{"compound": "Ni3Zn", "space_group": "I4/mmm", "method": "r²SCAN", "net magnetization [μB per atom]": 0.4}